## substrate-free HfO2 film with a thickness of 5 cation layers, cut parallel to the (111) plane of the polar Pca21 crystal, polarization along c, 2 OH⁻ adsorbed on the positive surface and 2 H⁺ on the negative surface per 45 Å² cell
one-shot HSE06 on r2SCAN+rVV10 orbitals and geometries results
remark: not checked against measurements; sensitive to the arrangement of H
shift in bulk-based ionization potential from the bare-slab value (averaged over both surfaces): -1.81 eV

## a free-standing (100) film of 6 cation layers cut from rutile (P42/mnm) SnO2, 2×1 cell, with 1 NH3 taken up on each face per 30 Å² cell
one-shot HSE06 on r2SCAN+rVV10 orbitals and geometries results
remark: not checked against measurements; sensitive to the arrangement of H
shift in bulk-based ionization potential from the bare-slab value (averaged over both surfaces): -2.07 eV

## substrate-free ZrO2 film with a thickness of 6 cation layers, cut parallel to the (010) plane of the polar Pca21 crystal, polarization along c, H2O adsorbed on both sides, 2 per side per 27 Å² surface cell
one-shot HSE06 on r2SCAN+rVV10 orbitals and geometries results
remark: not checked against measurements; sensitive to the arrangement of H
shift in bulk-based ionization potential from the bare-slab value (averaged over both surfaces): -0.45 eV

## free-standing (101) slab of tetragonal (P42/nmc) Hf0.5Zr0.5O2 with 5 cation layers, hkl relative to a 3.6 Å × 3.6 Å × 5.2 Å cell, alternating Hf and Zr cation planes, each surface covered with 1 HCl per 45 Å² cell
one-shot HSE06 on r2SCAN+rVV10 orbitals and geometries results
remark: not checked against measurements; sensitive to the arrangement of H
shift in bulk-based ionization potential from the bare-slab value (averaged over both surfaces): 0.50 eV

## 6-cation-layer free-standing (100) slab of C2/m θ-Al2O3, indices based on a 11.8 × 2.9 × 5.6 Å unit cell, 2×1 supercell, coverage of 3 H2O per 33 Å² on each side
one-shot HSE06 on r2SCAN+rVV10 orbitals and geometries results
remark: not checked against measurements; some molecules are loosely bound and turn easily; sensitive to the arrangement of H
shift in bulk-based ionization potential from the bare-slab value (averaged over both surfaces): -1.55 eV

## 10-cation-layer free-standing (11-20) slab of hexagonal wurtzite ZnO (P63mc), double-sided H2O adsorption, 2 per side per 29 Å² cell
one-shot HSE06 on r2SCAN+rVV10 orbitals and geometries results
remark: not checked against measurements; sensitive to the arrangement of H
shift in bulk-based ionization potential from the bare-slab value (averaged over both surfaces): -0.57 eV

## freestanding (100)-oriented rutile TiO2 (P42/mnm) film 6 cation layers thick, 2×2 in-plane cell, uptake of 3 H2O per face per 54 Å²
one-shot HSE06 on r2SCAN+rVV10 orbitals and geometries results
remark: not checked against measurements; sensitive to the arrangement of H
shift in bulk-based ionization potential from the bare-slab value (averaged over both surfaces): -1.17 eV